We ran PBEsol on Ti$_3$MoZn$_2$ [Cmmm] and found that its elastic Debye temperature is 351.5 K.